{"compound": "Ta", "system": "slab cut parallel to the (001) plane, around 10 angstroms thick, outermost tantalum swapped out for iron", "method": "DFT-PBE", "average DOS within approximately ±0.2 eV of the Fermi level [states/eV per atom]": 1.556, "spin polarization around the Fermi energy [%]": -20.12}
{"compound": "SeTe₅(100)", "space_group": "P2", "system": "thickness t = 5.8 Å", "method": "rSCAN", "remark": "doubtful: it includes the strain energy of another functional's geometry", "specific surface energy [J m-2]": 0.38}
{"compound": "Al₂PtRh", "space_group": "P4/mmm", "method": "DFT (LDA)", "average volume per atom [Å³ per atom]": 13.5}
{"compound": "ordered InSe₀.₅S₀.₅", "space_group": "P3̄m1", "method": "PBE+D3(BJ)", "unit cell dimension a [angstrom]": 3.958, "c lattice constant [angstrom]": 16.45, "density ρ [g/cm3]": 5.071, "average nearest-neighbor distance ⟨d_NN⟩ [angstrom]": 2.597, "average layer spacing d_avg [angstrom]": 8.224}
{"compound": "ordered Hf₀.₂₅Zr₀.₇₅O₂", "space_group": "Pmm2", "system": "antimony on the zirconium site (site 1 of 2), 1 out of 6", "method": "DFT-HSE06", "calculated maximum bandgap in the neighbourhood of the Fermi energy [eV]": 2.392, "calculated E_LUMO − E_HOMO [eV]": 0.929, "total spin magnetic moment of the cell [Bohr magnetons]": 0.988, "max. atomic spin moment m_s [Bohr magnetons]": 0.260}
{"compound": "Bi2Te3", "space_group": "R-3m", "system": "sheet, 3 layers", "method": "PBEsol+D3(BJ)", "EA [eV]": 4.39, "observed": "Bi2Te3 (R-3m): electron affinity = 5.2 eV"}
{"compound": "CsI₃(001)", "space_group": "Pnma", "system": "thickness t = 5.0 Å", "method": "DFT-PBEsol", "specific surface energy [J m-2]": 0.09}
{"compound": "ordered Mg₀.₅Cd₀.₅Te(112̄0)", "space_group": "P3m1", "system": "thickness t = 9.1 Å", "method": "DFT-PBEsol", "EA [eV]": 3.62}
{"compound": "CrNaSe₂", "space_group": "R3̄m", "system": "cadmium on the sodium site, 1 out of 7", "method": "DFT-r2SCAN", "unit cell dimension a [angstrom]": 3.777, "c lattice constant [angstrom]": 20.05, "avg. dopant–NN distance (6 neighbors) [angstrom]": 2.904, "volumetric strain based on volume per atom [%]": -0.025}
{"compound": "INa", "space_group": "F4̄3m", "method": "DFT-PBE", "calculated E_gap [eV]": 3.77, "observed": "INa (Fm-3m): band gap = 5.89 eV"}
{"compound": "stishovite (O₂Si)", "system": "(001) slab, thickness t = 4.0 Å", "method": "r²SCAN+D3(BJ)", "VBM depth below vacuum [eV]": 7.25, "observed": "O2Si (amorphous): ionisation energy = 9.4 eV"}
{"compound": "L21 AlNbRu₂(110)", "system": "thickness t = 4.4 Å", "method": "PW91", "average DOS within approximately ±0.2 eV of the Fermi level [states/eV per atom]": 0.828}
{"compound": "Cd", "space_group": "I4/mmm", "method": "DFT (LDA)", "average DOS within approximately ±0.2 eV of the Fermi level [states/eV per atom]": 0.309, "mean Fermi speed [10⁵ m/s]": 14.21}
{"compound": "C₃LiN₃Na₂O₃", "space_group": "Cm", "method": "MACE-MPA-0+D3(BJ) (machine-learned potential)", "maximum zone-centre phonon frequency ω_max of the modelled cell [cm^-1]": 2256}
{"compound": "BN", "space_group": "P6̄m2", "system": "2D slab, N = 2 layers", "method": "PBE0", "remark": "doubtful", "EA [eV]": 0.64, "observed": "BN (cubic, F-43m): electron affinity = -0.3 eV"}
{"compound": "HfMoO₅(100)", "space_group": "Pmn2₁", "system": "thickness t = 9.6 Å", "method": "DFT-PBEsol", "average nearest-neighbor distance ⟨d_NN⟩ [angstrom]": 1.859, "extent of the slab's atomic coordinates along the surface normal [angstrom]": 9.703, "separation of the closest pair of atoms [angstrom]": 1.683}